Computed values

r2SCAN+rVV10 shifted to the HSE06 gap gives triclinic C4H8Li2O8 in P-1, triclinic a refractive index at 589 nm in a direction 20° from the b axis of 1.54, a refractive index approximately perpendicular to (001) at a wavelength of 589 nm of 1.57 and a RI at 589 nm (vibration direction 10° from a) of 1.60.
r2SCAN+rVV10 shifted to the HSE06 gap gives WMo2Se2S4 in P3m1 an ordinary index n_o at 589 nm (E ⊥ c) of 4.88 and a n_c(589 nm) of 3.15.
r2SCAN+rVV10 shifted to the HSE06 gap gives rhombohedral Y3In3HfSe8 in R-3m, rhombohedral an ordinary index n_o at 589 nm (E ⊥ c) of 3.22 and a n_c(589 nm) of 3.82.
r2SCAN shifted to the HSE06 gap predicts that triclinic Ti2ON2 in P1, triclinic has a RI at 589 nm (vibration direction 55° from a) of 3.26, an index of refraction at 589 nm for polarization perpendicular to the ac-plane of 3.31 and a refractive index n for 589 nm light polarised at 35° to the c axis of 3.34.
r2SCAN+U+rVV10 shifted to the HSE06 gap gives trigonal Rb3HgMn2Br9 in P-3m1, trigonal an ordinary index n_o at 589 nm (E ⊥ c) of 2.15 and a n_c(589 nm) of 2.07.
r2SCAN+rVV10 shifted to the HSE06 gap predicts that triclinic C15H21N2P in P-1, triclinic has a refractive index at 589 nm in a direction 34° from the b axis of 1.72, a RI at 589 nm (vibration direction 42° from a) of 1.75 and a refractive index n for 589 nm light polarised at 50° to the c axis of 1.88.
r2SCAN+rVV10 shifted to the HSE06 gap predicts that trigonal TlBiCdCl6 in P-31c, trigonal has an ordinary index n_o at 589 nm (E ⊥ c) of 2.02 and a n_c(589 nm) of 2.00.
r2SCAN shifted to the HSE06 gap gives BaAl2(P2O7)2 in P-1 a refractive index n for 589 nm light polarised at 39° to the c axis of 1.59, a refractive index at 589 nm in a direction 30° from the b axis of 1.61 and a RI at 589 nm (vibration direction 60° from a) of 1.61.
r2SCAN+rVV10 shifted to the HSE06 gap predicts that orthorhombic FrNa2BS3 in Pmmn, orthorhombic has a n_a(589 nm) of 2.06, a refractive index n along [010] at λ = 589 nm of 1.86 and a n_c(589 nm) of 2.07.
r2SCAN shifted to the HSE06 gap gives triclinic Ca4ZrN4 in P-1, triclinic a RI at 589 nm (vibration direction 32° from a) of 2.47, a refractive index n for 589 nm light polarised at 55° to the c axis of 2.49 and a refractive index n for 589 nm light polarised at 35° to the c axis of 2.52.
r2SCAN+rVV10 shifted to the HSE06 gap predicts that monoclinic C12H14Br2CdN2 in P21/c, monoclinic has a RI at 589 nm (vibration direction 27° from a) of 1.66, a refractive index n along [010] at λ = 589 nm of 1.89 and a refractive index n for 589 nm light polarised at 25° to the c axis of 1.93.
r2SCAN shifted to the HSE06 gap gives tetragonal KNa4CuO2S in P4/mmm, tetragonal an ordinary index n_o at 589 nm (E ⊥ c) of 1.80 and a n_c(589 nm) of 1.83.
r2SCAN shifted to the HSE06 gap + spin-orbit coupling predicts that orthorhombic FrRb3I4 in Cmmm, orthorhombic has a n_a(589 nm) of 1.75, a refractive index n along [010] at λ = 589 nm of 1.75 and a n_c(589 nm) of 1.74.
r2SCAN shifted to the HSE06 gap predicts that Ag2HgSiSeS3 in Cm has a refractive index n along [010] at λ = 589 nm of 2.78, a refractive index n for 589 nm light polarised at 58° to the c axis of 2.87 and a RI at 589 nm (vibration direction 24° from a) of 2.94.
r2SCAN+U+rVV10 shifted to the HSE06 gap gives tetragonal Cs3VBr7 in P4/mbm, tetragonal an ordinary index n_o at 589 nm (E ⊥ c) of 2.30 and a n_c(589 nm) of 2.12.
r2SCAN+rVV10 shifted to the HSE06 gap gives Pb2PoS in R-3m an ordinary index n_o at 589 nm (E ⊥ c) of 6.72 and a n_c(589 nm) of 6.48.
r2SCAN+rVV10 shifted to the HSE06 gap predicts that orthorhombic Ba3Sb4 in Fdd2, orthorhombic has a n_a(589 nm) of 3.03, a refractive index n along [010] at λ = 589 nm of 3.41 and a n_c(589 nm) of 3.27.
r2SCAN+rVV10 shifted to the HSE06 gap predicts that tetragonal potassium bromoplatinite in P4/mmm, tetragonal has an ordinary index n_o at 589 nm (E ⊥ c) of 1.95 and a n_c(589 nm) of 1.71.
r2SCAN+rVV10 shifted to the HSE06 gap gives monoclinic C10H16N6NiO6 in P21/c, monoclinic a refractive index n for 589 nm light polarised at 46° to the c axis of 1.49, a RI at 589 nm (vibration direction 37° from a) of 1.82 and a refractive index n along [010] at λ = 589 nm of 1.87.
r2SCAN+rVV10 shifted to the HSE06 gap predicts that tetragonal Ag3Hg2In3Te8 in P-4, tetragonal has an ordinary index n_o at 589 nm (E ⊥ c) of 3.63 and a n_c(589 nm) of 3.68.
r2SCAN+rVV10 shifted to the HSE06 gap gives monoclinic NbS4 in C2/c, monoclinic an index of refraction for 589 nm light polarized perpendicular to the bc-plane of 3.66, a refractive index n along [010] at λ = 589 nm of 2.80 and a n_c(589 nm) of 2.93.
r2SCAN+rVV10 shifted to the HSE06 gap predicts that tetragonal CuCd2GaSe4 in I-42m, tetragonal has an ordinary index n_o at 589 nm (E ⊥ c) of 2.89 and a n_c(589 nm) of 2.80.
r2SCAN shifted to the HSE06 gap predicts that orthorhombic NaTaO3 in Pnma has a n_a(589 nm) of 2.14, a refractive index n along [010] at λ = 589 nm of 2.14 and a n_c(589 nm) of 2.13.
r2SCAN+U shifted to the HSE06 gap predicts that Pb4CrSb3O13 in R3m has an ordinary index n_o at 589 nm (E ⊥ c) of 2.32 and a n_c(589 nm) of 2.33.
r2SCAN shifted to the HSE06 gap predicts that rhombohedral K2BaCr2O8 in R-3m, rhombohedral has an ordinary index n_o at 589 nm (E ⊥ c) of 2.01 and a n_c(589 nm) of 1.99.
r2SCAN shifted to the HSE06 gap predicts that orthorhombic LiSr2BiS4 in Imma, orthorhombic has a n_a(589 nm) of 2.72, a refractive index n along [010] at λ = 589 nm of 2.65 and a n_c(589 nm) of 2.79.
r2SCAN shifted to the HSE06 gap + spin-orbit coupling predicts that monoclinic AgNpO4 in P21/c, monoclinic has a refractive index n for 589 nm light polarised at 23° to the c axis of 2.50, a refractive index n along [010] at λ = 589 nm of 2.69 and a RI at 589 nm (vibration direction 41° from a) of 3.56.
r2SCAN+rVV10 shifted to the HSE06 gap gives monoclinic C13H17BrN2O in P21, monoclinic a n(589 nm, E ⊥ ab) of 1.64, a n_a(589 nm) of 1.75 and a refractive index n along [010] at λ = 589 nm of 1.82.
r2SCAN+rVV10 shifted to the HSE06 gap gives monoclinic Cs3Er2NpS6 in C2/m, monoclinic a n(589 nm, E ⊥ ab) of 2.24, a refractive index n along [010] at λ = 589 nm of 2.53 and a n_a(589 nm) of 2.54.
r2SCAN+rVV10 shifted to the HSE06 gap gives monoclinic C5H8N2O4S in P21/c, monoclinic a refractive index n along [010] at λ = 589 nm of 1.53, a refractive index n for 589 nm light polarised at 9° to the c axis of 1.75 and a refractive index (589 nm, nearly ⊥ bc plane) of 1.94.
r2SCAN+U shifted to the HSE06 gap predicts that Ca2DyUO6 in R3 has an ordinary index n_o at 589 nm (E ⊥ c) of 1.97 and a n_c(589 nm) of 1.95.
r2SCAN shifted to the HSE06 gap + spin-orbit coupling predicts that tetragonal Cs3Ca2I2Cl5 in I4/mmm, tetragonal has an ordinary index n_o at 589 nm (E ⊥ c) of 1.74 and a n_c(589 nm) of 1.76.